Simulation summary

- CeAg2ZnF8 (No. 2): r²SCAN + SOC valence-band spin splitting 0.00 meV, linear-in-k valence-band spin-splitting parameter 0.00 eV Å, spin splitting of the conduction band 0.00 meV, CB spin-splitting coefficient α 0.00 eV Å